compound  case  method  remark  net Bader charge per unit area of the S [e/nm²]
Mo-Mo contact between bcc (110) faces with interfacial S at 12.5 at/nm²  listed from the bottom up, close-packed rows parallel  r2SCAN meta-GGA  an idealized interface  -11.3